## KLaTi<sub>2</sub>O<sub>6</sub> in P4/mmm
SevenNet-0+D3(BJ) (machine-learned potential) results
formation energy: -3.2 eV/atom

## AlBN2 in P-6m2
LDA results
remark: doubtful: it includes the strain energy of another functional's geometry
formation energy: -0.8 eV/atom

## AuAgGa2 in Fm-3m
MACE-MPA-0 (machine-learned potential) results
formation energy: 0.0 eV/atom

## IrCo2Si6 in P-3m1
SevenNet-0 (machine-learned potential) results
formation energy: -0.5 eV/atom

## ordered Na<sub>0.5</sub>Li<sub>0.5</sub>NbO<sub>3</sub> in R3
LDA results
formation energy: -2.9 eV/atom

## GeSn2 in P-3m1
PBE results
formation energy: 0.0 eV/atom

## NaEuTl<sub>2</sub> in P4/mmm
PBE results
formation energy: -0.3 eV/atom

## tetragonal YNbO4 in I41/a
r2SCAN+rVV10 results
remark: doubtful: it includes the strain energy of another functional's geometry
formation energy: -3.5 eV/atom

## KInCu<sub>2</sub>O<sub>4</sub> in Amm2
revTPSS results
remark: doubtful: it includes the strain energy of another functional's geometry
formation energy: -0.8 eV/atom

## Zr<sub>2</sub>HfSe<sub>6</sub> in P-3m1
r2SCAN results
formation energy: -1.2 eV/atom

## Ta<sub>2</sub>Si in P-3m1
PBEsol results
formation energy: 0.0 eV/atom
experiment: Ta2Si (I4/mcm): formation enthalpy = -30 kcal/mol, or -0.434 eV/atom (298 K)

## Ti2P4Te in P-6m2
LAK results
remark: doubtful: it includes the strain energy of another functional's geometry
formation energy: 0.0 eV/atom

## ordered In<sub>0.4</sub>Ga<sub>0.4</sub>Al<sub>0.2</sub>P in C222
MS2 results
remark: doubtful: it includes the strain energy of another functional's geometry
formation energy: -0.4 eV/atom

## ordered CsSn<sub>0.5</sub>Ge<sub>0.5</sub>Cl<sub>3</sub> in Pm
MS2 results
remark: doubtful: it includes the strain energy of another functional's geometry
formation energy: -1.5 eV/atom

## BaCd<sub>2</sub>Sb<sub>2</sub> in Cmc2<sub>1</sub>
PBEsol results
formation energy: -0.5 eV/atom

## CdScGaC<sub>2</sub> in P-4m2
SevenNet-0 (machine-learned potential) results
formation energy: 0.7 eV/atom